DFT results

Task: estimate the DFT (r2SCAN) result for a Zn atom (neighbours O at 1.86, 1.87, 1.94 and 2.34 Å; nearest metal In at 3.03 Å) in amorphous InGaZnO4 (cooled at 270 K/ps) (defect-free, quenched sample 8) (remark: not checked against measurements; a learned potential made the glass).
Answer: initial-state Zn 1s core-level binding energy shift relative to the Zn average in the defect-free film -0.05 eV

Q: What does transition-state theory on HSE06-D3(BJ)//r2SCAN+rVV10 with a CCSD(T) cluster correction give for the etch step (*O)2SiF2 + H(g) → (*O)SiF2• + *OH (H• breaking the Si-O back bond, from the O side; once the site has reacted with 1 HF) on noncrystalline SiO2 surface with 4.1 OH per 100 Å² (1.45 nm² cell, site where one silicon atom initially has bonds of 1.57 and 1.58 Å to fluorine and 1.60 and 1.61 Å to oxygen and loses the 1.61 Å bond) (remark: this method missed its lab check on barriers; a lower path may exist; one patch of a glass that a learned potential made; one site of one small amorphous model; semilocal DFT tends to lower or remove radicals' barriers; the surface is metastable, as it has a lower form)?
A: The log10 of the rate of passage through the TS in s⁻¹ per free site from the gas-phase reactant at 1 Torr and 25 °C is -25.7, the log10 of the rate of passage through the TS in s⁻¹ per free site from the gas-phase reactant at 1 Torr and 250 °C is -12.5 and the log10 of the rate of passage through the TS in s⁻¹ per free site from the gas-phase reactant at 1 Torr and 600 °C is -5.5.

Q: What does RPBE//rev-vdW-DF2 give for the surface dissociation step NCCN(ad) → 2 CN(ad) on ruthenium(10-15)?
A: The activation energy from the adsorbed reactant is 0.13 eV.

Q: What does r2SCAN+rVV10 give for the removal of one surface atom as H2O(g) on initially bare monoclinic HfO2 (-111) surface at a HF coverage of 5.3 nm⁻² (1.31 nm² supercell) (remark: not checked against measurements; a rebuilt layer, which a real surface needn't reach; an upper bound)?
A: The ΔE_rem (minimum over sites found, any ligands supplied by the surface) is 1.42 eV.

Task: estimate the harmonic transition-state theory on optB88-vdW//rev-vdW-DF2 result for the reaction TiF4* → TiF3* + F* on Si-terminated C54-TiSi2(111) (remark: the same calculation in rev-vdW-DF2 missed its lab check on barriers; an earlier saddle may be higher).
Answer: log₁₀ of the forward rate constant k_f (s⁻¹) at 200 °C 10.4, log₁₀ of the forward rate constant k_f (s⁻¹) at 300 °C 10.5, log₁₀ of the forward rate constant k_f (s⁻¹) at 400 °C 10.7, lg(k_rev/s⁻¹) at 300 °C, site-normalised, unit coverages 9.3 and log10 of the reaction probability per gas-surface collision at 300 °C -2.0

Q: What does DFT (r2SCAN) give for chromium on the silicon site (Cr_Si) in β-silicon nitride (total magnetic moment 1 μB for q = +1 and 2 μB for q = 0)?
A: The ΔQ (+1/0) is 0.79 amu^½ Å and the largest atom displacement on changing charge state, +1/0 is 0.07 Å.

Q: What does DFT (PBEsol) give for wurtzite ZnO with Ca on 33.3% of the cation sites (stress-free, one quasi-random Zn32Ca16O48 cell, single domain) (remark: the same calculation in r2SCAN+rVV10 missed its lab check)?
A: The piezoelectric coefficient d33 is 46.6 pm/V, the piezoelectric coefficient d31 is -19.3 pm/V, the piezoelectric coefficient d15 is -12.4 pm/V and the effective d33,f of a film clamped by its substrate, along c is 15.46 pm/V.

Q: What does optB88-vdW//rev-vdW-DF2 give for Mo(CO)6 on Mo(321) (remark: the same calculation in rev-vdW-DF2 missed its lab check; some starts fell apart, so it may be short-lived)?
A: The surface binding energy of the adsorbate, E_b (negative if bound) is -4.94 eV and the energy of formation from Mo(s), CH4(g), H2O(g) and H2(g) is 5.79 eV.

Q: What does scalar-relativistic CCSD(T) give for a pair of neutral C and Cl atoms in vacuum (lowest-energy state found, classical scattering from the repulsive branch, as a function of c.m. collision energy) (remark: not checked against measurements)?
A: The momentum-transport cross section for collisions at 100 eV is 2.01 Å², the momentum-transport cross section for collisions at 300 eV is 1.06 Å², the momentum-transport cross section for collisions at 1000 eV is 0.423 Å² and the momentum-transport cross section for collisions at 3000 eV is 0.161 Å².

Q: What does DFT (r2SCAN) give for Ga-doped zinc-blende AlN (33.3% of cations replaced) (zero pressure, one Al32Ga16N48 SQS) (remark: not checked against measurements)?
A: The E − E_wz is 30.6 meV per formula unit.